According to DFT-r2SCAN, BaSrTi2O6 [I4mm] (remark: doubtful: the cell and its end members may not have kept one structure) has an alloy formation enthalpy from the P4mm parent compounds BaTiO3 and SrTiO3 of 9.020 meV per atom.